First-principles data

m-hafnium oxide, S incorporated on the O sublattice adjacent to an O vacancy, charge +1, spin 1/2, on the O site with 3 Hf at a mean 2.08 Å and the O site with 3 Hf at a mean 2.08 Å, about C1 symmetry, nucleus: S with 4 Hf at 2.37 to 2.94 Å, part of the defect, 3.82 Å from the atom with the most spin
functional: DD-PBE0 on HSE06 geometries
remark: the isotropic part lacks core polarization
isotropic ³³S hyperfine constant: 34.5 MHz
dipolar part T of the ³³S hyperfine tensor (A∥ = A_iso + 2T): 3.03 MHz